First-principles data

La2RuI2 in R3m / optB86b-vdW / magnetic moment: 0.00 μB/atom
SrSnAs2 (strontium tin arsenide) in I4/mcm / HSE06 with spin-orbit coupling / band gap with spin-orbit coupling in HSE06: 0.38 eV / spin splitting at the valence edge in HSE06: 0.000 meV / Rashba coefficient of the valence edge in HSE06: 0.00 eV Å / spin splitting at the conduction edge in HSE06: 0.000 meV / Rashba coefficient of the conduction edge in HSE06: 0.00 eV Å / valley splitting of the valence edge in HSE06: 0.000 meV